Calculated properties

We ran HSE12 on zirconium cobalt phosphide (ZrCo<sub>2</sub>P<sub>2</sub>) (I4/mmm) and found that its softest optical mode frequency at q = 0 (negative if unstable) is 149.4 cm^-1.